At the PBEsol level, the (100) surface of OsS2 [Pnnm] (9.0 Å film) shows a workfunction of 4.99 eV.